First-principles data

Within PET-OMat-S (machine-learned potential), hexagonal CSi3 (space group P-6m2) (+0.75% biaxial strain in the (0001) plane) (remark: without LO-TO splitting) is found to have a highest zone-center phonon of 750 cm-1. monoclinic Ca3AlGa2Si2NbO14 (space group C2) (+1% uniaxial strain along [100]) was studied in PET-MAD-S 1.6 (machine-learned potential), where its energy relative to the unstrained cell equals 0.423 meV/atom and its uniaxial stress, positive in tension equals 1.127 GPa. Within HSE06, CaZnP (space group C2/m) is found to have a lowest optical phonon at the zone centre (negative if imaginary) of 123.4 cm⁻¹. Within r2SCAN, tetragonal NiRhHf2 (space group P4/mmm) (remark: without LO-TO splitting) is found to have a highest zone-center phonon of 170 cm-1. Within PBEsol, Fr2AgYBr2Cl4 (space group I4/mmm) (remark: without LO-TO splitting) is found to have a highest zone-center phonon of 266 cm-1. Within PBEsol+SOC, monoclinic SrEuSb2As2 (space group Pm) is found to have a magnetic moment of 1.1 μB/atom. Within EAM (force field), TaWCo4 (space group Cmmm) (remark: doubtful: it relaxed to a cell whose proportions differ from the given one's by over 8%; without LO-TO splitting) is found to have a highest zone-center phonon of 277 cm-1. trigonal Al3GaSc2P6 (space group P31m) was studied in r2SCAN+D3(BJ)-ATM, where its hole mass (harmonic mean over directions) equals 3.408 m_e and its highest zone-centre vibration of the computed cell equals 409.6 cm⁻¹. LaAuMn2 (space group R3m) was studied in PBEsol+SOC (remark: not the ground state), where its density of states within about 0.2 eV of the Fermi level equals 0.945 states/eV per atom, its largest spin moment on one atom equals 3.737 μB and its largest orbital moment on one atom, in size equals 0.044 μB. Within SevenNet-0 (machine-learned potential), monoclinic NaRbI2O6 (space group Pm) is found to have a formation energy of -1.0 eV/atom. cubic ZnCd3S4 (space group P-43m) was studied in LDA, where its birefringence (extraordinary less ordinary index) equals 0.000. rhombohedral CuSiPS (space group R3m) was studied in PBEsol (remark: without LO-TO splitting), where its highest zone-center phonon equals 562 cm-1. Within GW (G0W0@r2SCAN), monoclinic HgAg2GeS3Te (space group Cm) (+1.5% biaxial strain in the (001) plane) (remark: doubtful) is found to have a theoretical smallest direct gap of 0.733 eV. trigonal PbLaSbO6 (space group P312) (at 5 GPa) was studied in PBEsol, where its static dielectric constant equals 15. monoclinic FeYSi2 (space group C2/m) was studied in PET-OMat-S (machine-learned potential), where its volume equals 16 Å³/atom. Within HSE12s+SOC, cubic perovskite MoBaO3 (remark: without LO-TO splitting) is found to have a highest zone-center phonon of 550 cm-1.